DFT results

1. Ti2N (P42/mnm), Nb migration by the vacancy mechanism, on Ti's site, paired with a vacancy of Ti: r2SCAN meta-GGA magnetic moment of Nb (at the transition state) 0 μB, relaxation volume (at the transition state) -0.2 Å³, shortest Nb-N distance (at the transition state) 2.02 Å, shortest Nb-Ti distance (at the transition state) 2.57 Å
2. AlTi2N (P63/mmc, No. 194), vacancy-mediated Nb diffusion, replacing aluminum, with an aluminum-site vacancy as its partner: r2SCAN meta-GGA magnetic moment of Nb (at the transition state) 0 μB, relaxation volume (at the transition state) 4.2 Å³, shortest Nb-Ti distance (at the transition state) 2.79 Å, shortest Nb-Al distance (at the transition state) 2.91 Å
3. MoSi2 (I4/mmm, No. 139), migration of the Nb interstitial: r2SCAN meta-GGA magnetic moment of Nb (in the lowest state) 0 μB, relaxation volume (in the lowest state) 30.6 Å³, shortest Nb-Si distance (in the lowest state) 2.49 Å, shortest Nb-Mo distance (in the lowest state) 3.22 Å